Simulation summary

compound, system, functional, remark, result
vacant O site near the boundary between non-crystalline Y2O3 and non-crystalline SiO2, "1.3 Å into the amorphous Y2O3 from interface 1, total charge +1, reaction: H in the O vacancy → the vacancy + H on a nearby anion", r2SCAN + transition-state theory with a kT/h prefactor, one path at one site in one model; not checked against measurements, log10 of the zero-point-energy-corrected forward reaction frequency in Hz (s⁻¹) at 125 °C -22.2; log10 of the zero-point-energy-corrected forward reaction frequency in Hz (s⁻¹) at 400 °C -7.6
near-interface Ge dangling-bond defect backed by one Ge and two Si at SiO2 on relaxed Si0.25Ge0.75(001), "0.9 Å into the Si0.25Ge0.75 from interface 1, total charge +1, reaction: Ge-H + H in a bond of the channel → bare Ge + H2", r2SCAN + transition-state theory with a kT/h prefactor, one path at one site in one model; the same calculation in HSE06 missed its lab check, log10 of the zero-point-energy-corrected forward reaction frequency in Hz (s⁻¹) at 125 °C 2.6; log10 of the zero-point-energy-corrected forward reaction frequency in Hz (s⁻¹) at 400 °C 7.1; log10(k_rev/s⁻¹) with zero-point energy correction at 125 °C 10.8; log10(k_rev/s⁻¹) with zero-point energy correction at 400 °C 11.9
vacant O site near the boundary between non-crystalline HfO2 and non-crystalline InGaZn4O7, "2.0 Å into the amorphous InGaZn4O7 from interface 2, total charge +1, reaction: H in the O vacancy → the vacancy + H on a nearby anion", r2SCAN + transition-state theory with a kT/h prefactor, one path at one site in one model; may include a change elsewhere in the stack; not checked against measurements, log10 of the zero-point-energy-corrected forward reaction frequency in Hz (s⁻¹) at 125 °C -9.3; log10 of the zero-point-energy-corrected forward reaction frequency in Hz (s⁻¹) at 400 °C 0.0; log10(k_rev/s⁻¹) with zero-point energy correction at 125 °C -3.8; log10(k_rev/s⁻¹) with zero-point energy correction at 400 °C 3.2
Si dangling bond with two Si and one O back bonds near the interface of Si(001) with a HfO2/SiO2 stack, "0.5 Å into the Si from interface 4, the lower (001) face of Si against SiO2, total charge 0, reaction: Si-H + H′2 → Si-H′ + HH′", HSE06 + transition-state theory with a kT/h prefactor, one path at one site in one model; the reactants have a lower arrangement; this method missed its lab check, log10 of the zero-point-energy-corrected forward reaction frequency in Hz (s⁻¹) at 125 °C -7.4; log10 of the zero-point-energy-corrected forward reaction frequency in Hz (s⁻¹) at 400 °C 1.1
"threefold-coordinated Ga atom with one dangling bond and three N neighbours, near the interface between SiO2 and the polar faces of GaN", "0.7 Å into the GaN from interface 1, the Ga face, (0001), of GaN against SiO2, total charge 0, reaction: Ga-H + HF → Ga-F + H2", RPBE + transition-state theory with a kT/h prefactor, "one path at one site in one model; the H2 is bound to the site; an end point may not be fully relaxed; more than one step, with one saddle converged; not checked against measurements", log10 of the zero-point-energy-corrected forward reaction frequency in Hz (s⁻¹) at 125 °C 8.9; log10 of the zero-point-energy-corrected forward reaction frequency in Hz (s⁻¹) at 400 °C 10.8
a Si dangling bond (backed by two Si and one Ge) near the interface of HfO2/SiO2 on Si0.75Ge0.25(001) strained to Si, "0.4 Å into the Si0.75Ge0.25 from interface 1, the upper (001) face of Si0.75Ge0.25 against SiO2, total charge 0, reaction: Si-H → bare Si + H on a nearby anion", r2SCAN + transition-state theory with a kT/h prefactor, one path at one site in one model; the same calculation in HSE06 missed its lab check, log10 of the zero-point-energy-corrected forward reaction frequency in Hz (s⁻¹) at 125 °C -19.1; log10 of the zero-point-energy-corrected forward reaction frequency in Hz (s⁻¹) at 400 °C -5.8; log10(k_rev/s⁻¹) with zero-point energy correction at 125 °C 10.6; log10(k_rev/s⁻¹) with zero-point energy correction at 400 °C 11.8
trivalent silicon defect bonded to three carbon atoms near the interface of SiO2 on the polar faces of 4H-SiC, "0.8 Å into the 4H-SiC from interface 1, the Si face, (0001), of 4H-SiC against SiO2, total charge 0, reaction: Si-H + H2O → Si-OH + H2", HSE06 + transition-state theory with a kT/h prefactor, one path at one site in one model; not checked against measurements, log10 of the zero-point-energy-corrected forward reaction frequency in Hz (s⁻¹) at 125 °C -11.1; log10 of the zero-point-energy-corrected forward reaction frequency in Hz (s⁻¹) at 400 °C -1.1; log10(k_rev/s⁻¹) with zero-point energy correction at 125 °C -13.9; log10(k_rev/s⁻¹) with zero-point energy correction at 400 °C -2.7
an O vacancy near the interface of amorphous SiO2 on amorphous InGaZnO4, "5.9 Å into the amorphous SiO2 from interface 2, total charge 0, reaction: Si-Si + HF → Si-F + H-Si", HISS + transition-state theory with a kT/h prefactor, one path at one site in one model; the reactants have a lower arrangement; not checked against measurements, log10 of the zero-point-energy-corrected forward reaction frequency in Hz (s⁻¹) at 125 °C -7.4; log10 of the zero-point-energy-corrected forward reaction frequency in Hz (s⁻¹) at 400 °C 1.1
a Si dangling bond (backed by three O) near the interface of SiO2 on Si(001) (model 2), "2.6 Å into the amorphous SiO2 from interface 1, total charge 0, reaction: Si-H + H′2 → Si-H′ + HH′", HISS + transition-state theory with a kT/h prefactor, one path at one site in one model; the same calculation in HSE06 missed its lab check, log10 of the zero-point-energy-corrected forward reaction frequency in Hz (s⁻¹) at 125 °C -24.8; log10 of the zero-point-energy-corrected forward reaction frequency in Hz (s⁻¹) at 400 °C -9.1; log10(k_rev/s⁻¹) with zero-point energy correction at 125 °C -23.9; log10(k_rev/s⁻¹) with zero-point energy correction at 400 °C -8.7
"dangling bond on an In atom bonded to two P and one O, close to the interface of In-terminated InP(001) with Al2O3", "0.5 Å into the InP from interface 1, the upper cation-terminated (001) face of InP against Al2O3, total charge +1, reaction: In-H + H in a bond of the channel → bare In + H2", HISS + transition-state theory with a kT/h prefactor, one path at one site in one model; the bonds that change differ from those named; an end point may not be fully relaxed; not checked against measurements, log10 of the zero-point-energy-corrected forward reaction frequency in Hz (s⁻¹) at 125 °C -6.0; log10 of the zero-point-energy-corrected forward reaction frequency in Hz (s⁻¹) at 400 °C 2.0; log10(k_rev/s⁻¹) with zero-point energy correction at 125 °C -2.8; log10(k_rev/s⁻¹) with zero-point energy correction at 400 °C 3.9
Si dangling bond (backed by two O and one Ge) near the interface of SiO2 on Ge(001), "1.1 Å into the amorphous SiO2 from interface 2, total charge 0, reaction: Si-H → bare Si + H in a nearby bond", HSE06 + transition-state theory with a kT/h prefactor, one path at one site in one model; a route with other bond changes is lower; this method missed its lab check, log10 of the zero-point-energy-corrected forward reaction frequency in Hz (s⁻¹) at 125 °C -29.7; log10 of the zero-point-energy-corrected forward reaction frequency in Hz (s⁻¹) at 400 °C -12.1; log10(k_rev/s⁻¹) with zero-point energy correction at 125 °C 1.3; log10(k_rev/s⁻¹) with zero-point energy correction at 400 °C 6.3
near-interface Ge dangling-bond defect backed by one Ge and two Si at SiO2 on relaxed Si0.5Ge0.5(001), "0.9 Å into the Si0.5Ge0.5 from interface 1, total charge +1, reaction: Ge-H + H on an anion → bare Ge + H2", HISS + transition-state theory with a kT/h prefactor, one path at one site in one model; the reactants have a lower arrangement; the same calculation in HSE06 missed its lab check, log10 of the zero-point-energy-corrected forward reaction frequency in Hz (s⁻¹) at 125 °C 4.8; log10 of the zero-point-energy-corrected forward reaction frequency in Hz (s⁻¹) at 400 °C 8.3